{"compound": "TiSi4C5", "space_group": "I-4, #82", "method": "r2SCAN meta-GGA", "formation energy [eV per atom]": -0.27}
{"compound": "Ca2SnGeTe4", "space_group": "P2/m, #10", "method": "MS1", "formation energy [eV per atom]": -0.86}
{"compound": "α-Ga2O3", "space_group": "R-3c", "lab value": "Ga2O3 (β, monoclinic, C2/m): formation enthalpy = -1089.1 kJ/mol", "method": "HSE06 hybrid DFT", "remark": "doubtful: it includes the strain energy of another functional's geometry", "formation energy [eV per atom]": -1.93}
{"compound": "IrPtCuAl", "space_group": "F-43m, #216", "method": "N12", "formation energy [eV per atom]": -0.54}
{"compound": "MgSiSe3", "space_group": "R-3", "method": "DFT-LDA", "formation energy [eV per atom]": -0.60}
{"compound": "Ta3Mo5", "space_group": "Cmmm, #65", "method": "r2SCAN+SOC", "formation energy [eV per atom]": -0.17}
{"compound": "BaAuSeF", "space_group": "P4/nmm, #129", "method": "DFT (PBEsol)", "formation energy [eV per atom]": -1.92}
{"compound": "Sr2CaNi3Si6", "space_group": "C2/m, #12", "method": "DFT-LDA", "formation energy [eV per atom]": -0.64}
{"compound": "Y2Sc2Se3S", "space_group": "Pm, #6", "method": "DFT-LDA", "remark": "doubtful: it includes the strain energy of another functional's geometry", "formation energy [eV per atom]": -1.92}
{"compound": "Cu5InTe", "space_group": "P4/mmm", "method": "vdW-DF-C09", "formation energy [eV per atom]": 0.17}
{"compound": "half-Heusler ZrCoAs", "method": "r2SCAN meta-GGA", "formation energy [eV per atom]": -0.92}
{"compound": "Si5Ge3", "space_group": "P-43m, #215", "method": "OFR2", "remark": "doubtful: it includes the strain energy of another functional's geometry", "formation energy [eV per atom]": 0.01}
{"compound": "HgGa4P4S", "space_group": "R3m, #160", "method": "DFT (PBEsol)", "formation energy [eV per atom]": -0.37}
{"compound": "alpha-TiPt", "method": "rMS-RPBEl", "formation energy [eV per atom]": -1.01}
{"compound": "ZrVI6", "space_group": "P-31m, #162", "method": "DFT-LDA", "remark": "not the ground state", "formation energy [eV per atom]": -1.14}
{"compound": "SbB3O6", "space_group": "C2, #5", "method": "r2SCAN meta-GGA", "formation energy [eV per atom]": -2.32}
{"compound": "Sc2H2IBr3", "space_group": "P3m1", "method": "PET-MAD-S 1.6+D3(BJ) (machine-learned potential)", "formation energy [eV per atom]": -1.61}
{"compound": "Zr4C2SbP", "space_group": "P-6m2, #187", "method": "DFT (PBEsol)", "formation energy [eV per atom]": -1.04}
{"compound": "ScGaN2", "space_group": "Pmc21, #26", "method": "DFT-LDA", "formation energy [eV per atom]": -1.52}
{"compound": "HfTa2C3", "space_group": "Immm, #71", "method": "DFT-LDA", "formation energy [eV per atom]": -0.82}
{"compound": "Ba2ScZrO6", "space_group": "Fm-3m, #225", "method": "TM", "formation energy [eV per atom]": -3.20}
{"compound": "Ta2Co3Ni", "space_group": "R-3m, #166", "method": "SevenNet-l3i5 (machine-learned potential)", "formation energy [eV per atom]": -0.27}
{"compound": "HgP2", "space_group": "C2/m", "method": "DFT (PBEsol)", "formation energy [eV per atom]": 0.32}
{"compound": "TaVTi4Ga2", "space_group": "I4/mmm", "method": "MACE-MPA-0 (machine-learned potential)", "remark": "doubtful: it relaxed to a cell whose proportions differ from the given one's by over 8%", "formation energy [eV per atom]": -0.26}